Simulation summary

Task: estimate the r²SCAN result for Cu2Ga4As2Se3S (space group C2) (remark: doubtful: the gap is so narrow that the bands may be inverted).
Answer: directionally averaged hole effective mass (harmonic mean) 0.151 m_e